compound & system & theory & Bader charge of the Zr atom [e] & net Bader charge of all ligands [e] & outward relaxation of the Zr atom [angstrom] & length of the shortest bond between Zr and a surface atom [angstrom] & number of remaining Zr–surface bonds \\
\hline
bare m-ZrO₂(1̄11) surface & top Zr atom (originally bonded to 6 O) carrying 1 dmae (the surface has 1 H on its O atoms; dmae = 2-dimethylaminoethoxide), 1.33 nm² surface cell & r2SCAN+rVV10 & 2.67 & -0.62 & 0.03 & 2.06 & 5 \\